{"compound": "N3≡Ga• dangling bond near the SiO2/GaN polar-face interfaces", "system": "0.7 Å into the GaN from interface 1, the Ga face, (0001), of GaN against SiO2, total charge 0, reaction: among the atoms of Ga-F + H2O, a step that breaks Ga-O, Ga-F and O-H and forms Ga-O, Ga-O and F-H", "method": "RPBE", "remark": "one path at one site in one model; a more direct path may be much lower; an end point may not be fully relaxed; may include a change elsewhere in the stack; not checked against measurements", "E_a (forward) [eV]": 1.34}
{"compound": "near-interface O vacancy in interface model 3 of SiO2 on Si(001)", "system": "in the amorphous SiO2, 0.4 Å away from interface 1", "method": "DFT-HSE06", "remark": "one site in one model; a metastable level; this method missed its lab check", "E(+2/+1) − E_V, with E_V of Si [eV]": 0.27}
{"compound": "monoclinic HfO2", "system": "La_Hf-Zr_Hf associate, charge 0, spin 1/2, about C1 symmetry, nucleus: La with 7 O at 2.24 to 2.44 Å, part of the defect, 2.36 Å from the atom with the most spin", "method": "PBEsol on HSE06 geometries", "remark": "the isotropic part lacks core polarization", "A_iso(¹³⁹La) [MHz]": 97.9, "axial component T of the ¹³⁹La A-tensor (A∥ = a_iso + 2T) [MHz]": 47.9}
{"compound": "NiSi2(111)/α-quartz SiO2(0001) coincidence interface with Si and O terminations respectively, As on a Si site", "system": "area per solute 0.88 nm², supercell with 7:4 surface cells, rotation angle 19.1°, in-plane strains in SiO2 of 2.4% and 2.4%", "method": "DFT-r2SCAN", "remark": "not checked against measurements; an idealized interface, with no sites tried inside the SiO2; the partner has distorted", "segregation energy at the most stable site, relative to a substitutional site in bulk NiSi2 (negative = favorable segregation) [eV]": -1.20}